short-circuited Pt/o-Hf0.5Zr0.5O2/Pt heterostructure (polar Pca2_1 phase, all layers (111)-oriented), 6 cation planes thick, ordered alloy, fcc Pt strained to fit the film, abrupt single-domain model, polarization counted from cubic fluorite, with 1/2 O removed and 1/2 N added for each outermost cation at its top interface, polarized toward the top interface by PBEsol on r²SCAN+rVV10 geometries (remark: the same calculation in HSE06 missed its lab check; an electrode reconstructed) -> electron barrier (interface that the polarization points away from) 2.08 eV, electron barrier (interface that the polarization points toward) 1.91 eV, hole barrier (interface that the polarization points away from) 1.95 eV, hole barrier (interface that the polarization points toward) 2.12 eV
a shorted capacitor of polar (Pca21) Hf0.5Zr0.5O2 (001) on Ti-ended TiN(111) and under Ir(111), 8 cation planes thick, ordered alloy, rock-salt TiN and fcc Ir strained to fit the film, abrupt single-domain model, polarization counted from cubic fluorite, polarized away from the top interface by HSE06 band edges on the r²SCAN+rVV10 line-up (remark: this method missed its lab check; the top electrode is strained by up to 6.9%; the film became distorted at an interface) -> electron barrier (interface that the polarization points away from) 2.53 eV, electron barrier (interface that the polarization points toward) 0.90 eV, hole barrier (interface that the polarization points away from) 3.19 eV, hole barrier (interface that the polarization points toward) 4.81 eV
ferroelectric Pca2_1 ZrO2(111) film sandwiched between Ru(0001) electrodes under short-circuit conditions, 6 cation planes thick, hcp Ru strained to fit the film, abrupt single-domain model, polarization counted from cubic fluorite, with 1 O removed for each outermost cation at its top interface, polarized away from the top interface by LDA on r²SCAN+rVV10 geometries (remark: the same calculation in HSE06 missed its lab check) -> electron barrier (interface that the polarization points away from) 1.14 eV, electron barrier (interface that the polarization points toward) 1.49 eV, hole barrier (interface that the polarization points away from) 2.62 eV, hole barrier (interface that the polarization points toward) 2.27 eV
short-circuited WN(0001)/Al0.86Sc0.14N(0001)/WN(0001) capacitor with a wurtzite film and W-terminated electrodes, 8 cation layers thick, ordered alloy with zigzag minority-cation chains, NiAs-type WN strained to match the film, abrupt interfaces, single domain by RPBE on r²SCAN+rVV10 geometries (remark: the same calculation in HSE06 missed its lab check) -> electron barrier (interface that the polarization points away from) 1.18 eV, electron barrier (interface that the polarization points toward) 1.92 eV, hole barrier (interface that the polarization points away from) 2.37 eV, hole barrier (interface that the polarization points toward) 1.63 eV